At the r2SCAN with spin–orbit coupling level, GeMnV [Pnma] shows an orbital magnetic moment of manganese with spins along the a axis of 0.020 μB and a Mn orbital magnetic moment (spin quantization axis along b) of 0.018 μB. According to r2SCAN with spin–orbit coupling, CoIr₂Mo [Cmcm] has an orbital magnetic moment of cobalt with spins along the a axis of 0.043 μB, an orbital magnetic moment of iridium with spins along the a axis of 0.009 μB and an Ir orbital magnetic moment (spin quantization axis along c) of 0.004 μB. According to r2SCAN with spin–orbit coupling, FePd₂Pt [P4/mmm] has a Fe orbital magnetic moment (spin quantization axis along c) of 0.083 μB, a Pd orbital magnetic moment (spin quantization axis along c) of 0.028 μB, a Pt orbital magnetic moment (spin quantization axis along c) of 0.113 μB, an orbital magnetic moment of iron with spins along the a axis of 0.069 μB, an orbital magnetic moment of palladium with spins along the a axis of 0.017 μB and an orbital magnetic moment of platinum with spins along the a axis of 0.131 μB. According to r2SCAN with spin–orbit coupling, CrF₄Sr [C2/c] has a Cr orbital magnetic moment (spin quantization axis along b) of -0.010 μB. According to r2SCAN with spin–orbit coupling, As₃CoIr₄La₂ [P4̄m2] has a La orbital magnetic moment (spin quantization axis along c) of -0.009 μB and an orbital magnetic moment of lanthanum with spins along the a axis of -0.004 μB. According to r2SCAN with spin–orbit coupling, Rh₂Ti₃V [P4/mmm] has a V orbital moment for magnetization along [110] of -0.014 μB. According to r2SCAN with spin–orbit coupling, FeOF [I41/a] has a Fe orbital magnetic moment (spin quantization axis along c) of 0.016 μB, an O orbital magnetic moment (spin quantization axis along c) of -0.002 μB, an orbital magnetic moment of iron with spins along the a axis of 0.016 μB and an orbital magnetic moment of oxygen with spins along the a axis of 0.002 μB. At the r2SCAN with spin–orbit coupling level, V4FeRu [P4/mmm] shows a Fe orbital magnetic moment (spin quantization axis along c) of 0.038 μB, a Ru orbital magnetic moment (spin quantization axis along c) of 0.010 μB, an orbital magnetic moment of iron with spins along the a axis of 0.039 μB and an orbital magnetic moment of ruthenium with spins along the a axis of 0.009 μB.